{"compound": "TiCoSn", "space_group": "Pnma", "method": "DFT-PBEsol", "density of states within about 0.4 eV of the Fermi level [states/eV per atom]": 0.569}